DFT results

According to r2SCAN, niobium iron boride (Nb$_{2}$FeB$_{2}$) (Immm, no. 71) has a permittivity at 633 nm (ε1) of 3.6 and a permittivity at 633 nm (ε2) of 21.

According to r2SCAN, zirconium iridium platinum silicide (Zr$_{2}$Ir$_{3}$PtSi$_{4}$) (P$\bar{4}$m2, no. 115) has a permittivity at 633 nm (ε1) of 2.0 and a permittivity at 633 nm (ε2) of 19.

According to r2SCAN, the Y-Ru compound Y$_{2}$Ru (I4/mcm, no. 140) has a permittivity at 633 nm (ε1) of 3.6 and a permittivity at 633 nm (ε2) of 17.

At the r2SCAN level, the Y-Ni-Sn compound YNi$_{4}$Sn (F$\bar{4}$3m, no. 216) shows a permittivity at 633 nm (ε1) of 5.1 and a permittivity at 633 nm (ε2) of 20.